Calculated properties

monoclinic Cu1 Nb1 O3 [C2/m, no. 12], biaxially strained by +0.8% in the (001) plane by r2SCAN+D3(BJ) (remark: doubtful) → average ε$_{∞}$ 5.767, static refractive index n(0) averaged over directions 2.401